Calculated properties

Task: estimate the PBEsol result for HfO2: polar orthorhombic HfO2 with 1 N, 1 Zr and 1 H added, and 1 Hf and 1 O removed, structure 8fb3ec.
Answer: ΔE vs. initial structure 0.61 eV

Task: estimate the PBEsol result for Si: the Si(001) surface with 1 As, 2 B and 2 H added, structure 3eef50.
Answer: ΔE vs. initial structure -4.24 eV

Task: estimate the r2SCAN result for SiC: 4H-SiC with 1 B and 1 N added, and 1 C removed, structure fa1d60.
Answer: ΔE vs. initial structure -2.95 eV

Q: What does PBEsol give for Al2O3: α-Al2O3 with 1 Mg and 2 H added, and 1 Al removed, in charge state +1, structure ad2bae?
A: The ΔE vs. initial structure is -0.33 eV.